Simulation summary

| formula | space group | method | result | experimental value |
|---|---|---|---|---|
| Hf3Rb4Se14 | C2/c | r2SCAN+rVV10 | ρ 5.17 g/cm3; crystal binding energy relative to isolated atoms 4.07 eV/atom | - |
| FeMo2S4 | C2/c | r2SCAN meta-GGA | ρ 5.42 g/cm3; energy above the lowest-energy combination of other phases 69 meV atom⁻¹; crystal binding energy relative to isolated atoms 4.73 eV/atom | - |
| I2ScSe2Y | P2_1/m | vdW-DF-cx | ρ 4.68 g/cm3; energy above the lowest-energy combination of other phases 19 meV atom⁻¹ | - |
| Br2CsFSn | P2_1/c | r2SCAN+rVV10 | ρ 4.20 g/cm3; crystal binding energy relative to isolated atoms 3.42 eV/atom | - |
| SrIn3 | P63/mmc | r2SCAN meta-GGA | ρ 6.20 g/cm3; energy above the lowest-energy combination of other phases 57 meV atom⁻¹; crystal binding energy relative to isolated atoms 2.68 eV/atom; density of states at the Fermi level 0.57 per eV per atom | - |
| YVO4 | I41/amd | r2SCAN+rVV10 | ρ 4.28 g/cm3; energy above the lowest-energy combination of other phases -194 meV atom⁻¹; crystal binding energy relative to isolated atoms 6.78 eV/atom | density = 4.22 g/cm³ (298 K) |
| S4ScTa | P2/m | optB86b-vdW | ρ 4.71 g/cm3; energy above the lowest-energy combination of other phases 34 meV atom⁻¹; density of states at the Fermi level 0.05 per eV per atom | - |
| La2S5Sn | Pbam | r2SCAN meta-GGA | ρ 5.07 g/cm3; energy above the lowest-energy combination of other phases -12 meV atom⁻¹; crystal binding energy relative to isolated atoms 5.02 eV/atom | - |
| GeI4K2 | Pba2 | DFT (PBE) | ρ 3.50 g/cm3; energy above the lowest-energy combination of other phases 20 meV atom⁻¹; crystal binding energy relative to isolated atoms 2.52 eV/atom | - |
| BC5La4 | P2/m | r2SCAN meta-GGA | ρ 6.08 g/cm3; crystal binding energy relative to isolated atoms 6.35 eV/atom; density of states at the Fermi level 0.35 per eV per atom | - |
| ThCr2Si2-type Ir2LaSi2 | - | r2SCAN meta-GGA | ρ 10.90 g/cm3; energy above the lowest-energy combination of other phases -87 meV atom⁻¹; crystal binding energy relative to isolated atoms 6.63 eV/atom; density of states at the Fermi level 0.31 per eV per atom | - |
| PdPo2 | P-3m1 | DFT (PBE) | ρ 10.32 g/cm3; crystal binding energy relative to isolated atoms 3.08 eV/atom; density of states at the Fermi level 0.53 per eV per atom | - |
| B2Co3Sc | P6/mmm | DFT (PBEsol) | ρ 6.79 g/cm3; density of states at the Fermi level 0.46 per eV per atom | - |
| Cl6CoCs3 | Fm-3m | r2SCAN+rVV10 | ρ 3.53 g/cm3; energy above the lowest-energy combination of other phases 47 meV atom⁻¹; crystal binding energy relative to isolated atoms 3.30 eV/atom | - |
| Cl3KSn | P2_12_12_1 | r2SCAN+rVV10 | ρ 3.09 g/cm3; energy above the lowest-energy combination of other phases -3 meV atom⁻¹; crystal binding energy relative to isolated atoms 3.34 eV/atom | - |
| O2Se | P2_12_12_1 | r2SCAN+rVV10 | ρ 4.29 g/cm3; energy above the lowest-energy combination of other phases 20 meV atom⁻¹; crystal binding energy relative to isolated atoms 3.53 eV/atom | O2Se (selenolite, tetragonal, P42/mbc): density = 4.161 g/cm³ (299 K, X-ray diffraction) |
| LaBiS3 | Pnma | r2SCAN meta-GGA | ρ 5.82 g/cm3; energy above the lowest-energy combination of other phases 23 meV atom⁻¹; crystal binding energy relative to isolated atoms 4.47 eV/atom | - |
| RbAgCdS2 | P21/c | r2SCAN+rVV10 | ρ 5.04 g/cm3; energy above the lowest-energy combination of other phases 14 meV atom⁻¹; crystal binding energy relative to isolated atoms 3.10 eV/atom | - |
| Cu3LiS8 | C2/m | r2SCAN meta-GGA | ρ 3.78 g/cm3; energy above the lowest-energy combination of other phases 27 meV atom⁻¹; crystal binding energy relative to isolated atoms 3.38 eV/atom; density of states at the Fermi level 0.45 per eV per atom | - |
| O2Si | I-4m2 | r2SCAN+rVV10 | ρ 2.15 g/cm3; energy above the lowest-energy combination of other phases 30 meV atom⁻¹; crystal binding energy relative to isolated atoms 6.53 eV/atom | O2Si (crystalline silica): density = 2.66 g/cm³; O2Si (phase not stated): cohesive energy = 6.25 eV per atom (from heats of formation and atomization) |
| BS | P42/m | r2SCAN+rVV10 | ρ 2.74 g/cm3; energy above the lowest-energy combination of other phases 65 meV atom⁻¹; crystal binding energy relative to isolated atoms 5.11 eV/atom | - |
| Mg3O6Te | R3 | r2SCAN meta-GGA | ρ 4.65 g/cm3; crystal binding energy relative to isolated atoms 4.77 eV/atom | Mg3O6Te (R-3): density = 4.45 g/cm³ (single crystal, X-ray density, X-ray diffraction) |
| Br2F4Sn2Sr | I4/mmm | r2SCAN+rVV10 | ρ 5.31 g/cm3; energy above the lowest-energy combination of other phases 24 meV atom⁻¹; crystal binding energy relative to isolated atoms 4.22 eV/atom | - |
| GeNaO4Rh | Pnma | r2SCAN meta-GGA | ρ 5.06 g/cm3; energy above the lowest-energy combination of other phases 8 meV atom⁻¹; crystal binding energy relative to isolated atoms 4.68 eV/atom | - |